Li2BaCdAs2 (P3m1) / r2SCAN with spin-orbit coupling / Δ_SO (r2SCAN+SOC): 0.274 eV / VBM spin splitting (r2SCAN): 18 meV / r2SCAN Rashba coefficient α_R at the valence band maximum: 0.03 eV Å / CB-edge spin splitting Δ_c from r2SCAN: 2 meV / α_R (CBM, r2SCAN): 0.27 eV Å
Tm2WOs3 (P63/mmc), NM calculation / PBE / ΔE_f: -0.3 eV per atom
Ca3LaCu (Cmcm) / r2SCAN / average volume per atom: 35 Å3/atom
Ba3Mn9Sb2As6 (I4mm) / r2SCAN+rVV10 / ΔE_f: -0.8 eV per atom
K4CuHgO4 (Imma) / r2SCAN+rVV10 / average volume per atom: 23 Å3/atom
Sr3AsCl3 (Pm-3m) / HSEsol / average volume per atom: 31 Å3/atom
sodium orthothiosilicate (P-421c) / HSE06 / calculated electronic band gap: 4.0 eV
RbCo2F7 (P4/mbm) / r2SCAN / average volume per atom: 14 Å3/atom
celestine (strontium sulfate) / DD-r2SCANH with spin-orbit coupling / lowest direct band-to-band transition energy minus band gap in DD-r2SCANH: 0.07 eV
KAuO2 (Immm) / r2SCAN+rVV10 / shear modulus: 16 GPa / Young's modulus: 43 GPa
Ti7Rh2B10 (Cmmm) / PBE / average volume per atom: 10 Å3/atom
Rb2MoSCl4 (C2/m) / r2SCAN+U+rVV10 / average volume per atom: 28 Å3/atom